{"formula": "Bi4Se3SCl4", "sg": "Pm", "xc": "rev-vdW-DF2", "remark": "doubtful: the cell and its end members may not have kept one structure", "energy relative to the composition-weighted average of BiSCl and BiSeCl in their Pnma forms [meV per atom]": 3.378}